Tl2Mg3Se4 [Ibam] was studied in r²SCAN+rVV10, where its calculated density equals 5.36 g/cm³, its E_compound − E_competing phases equals 73 meV atom⁻¹ and its E_coh per atom equals 3.38 eV atom⁻¹.

Th5GdCe2 [No. 107] was studied in r²SCAN, where its average volume per atom equals 32 Å^3/atom.

TaK3Te4 [No. 217] was studied in r²SCAN, where its calculated density equals 4.25 g/cm³ and its E_coh per atom equals 3.41 eV atom⁻¹.

V3Ra2K2F12 [No. 156] was studied in r²SCAN+rVV10, where its calculated density equals 5.40 g/cm³, its E_compound − E_competing phases equals 29 meV atom⁻¹ and its E_coh per atom equals 5.02 eV atom⁻¹.

Within r²SCAN, SrIr2Ga2 [I4/mmm] is found to have an average volume per atom of 19 Å^3/atom.

Zr5Mg [No. 160] was studied in r²SCAN, where its ΔH_f equals 0.0 eV atom⁻¹.

In experiments on ZrO2 (Fm-3m), the band gap is 5.7 eV (cubic). fluorite ZrO2 was studied in HSE06, where its calculated band gap equals 5.0 eV.

In experiments on H2SeO3 (P212121), the formation enthalpy is -125.35 kcal/mol (298 K). Within r²SCAN+D4, H2SeO3 [No. 2] is found to have a ΔH_f of -0.9 eV atom⁻¹.

Experimentally, NbLiO3 (R3c) has a smallest direct gap of 3.9 eV (single crystal, 298 K, direct transition). Experimentally, NbLiO3 (trigonal 3m, R3c) has a density of 4.64 g/cm³ (single crystal). NbLiO3 [No. 147] was studied in HSE06, where its calculated E_g (direct) equals 5.59 eV, its calculated density equals 4.24 g/cm³ and its E_compound − E_competing phases equals 110 meV atom⁻¹.

Within HSE06, Lu2TaO6H [No. 7] is found to have a ΔH_f of -3.1 eV atom⁻¹.

Within PBE, Ga2Fe3Zr3Si [No. 189] is found to have a modulus of rigidity (G) of 78 GPa and a modulus of elasticity in tension of 195 GPa.

Within r²SCAN, PdBF7 [No. 4] is found to have a net spin moment of 0.0 Bohr magnetons per atom.

Within PBE, Sc3As2 [No. 127] is found to have a net spin moment of 0.0 Bohr magnetons per atom.

Measurements on SbF3 (Ama2) find a density of 4.4 g/cm³ (298 K) and a cohesive energy of 352 kcal/mol (298 K). SbF3 [No. 221] was studied in r²SCAN+rVV10, where its calculated density equals 3.52 g/cm³ and its E_coh per atom equals 3.67 eV atom⁻¹.

Within DD-r²SCANH with spin-orbit coupling, Y3CHSe2 [No. 160] is found to have an E_g^dir − E_g (DD-r2SCANH) of 0.21 eV.

AuLu2KO4 [No. 164] was studied in r²SCAN, where its net spin moment equals 0.0 Bohr magnetons per atom.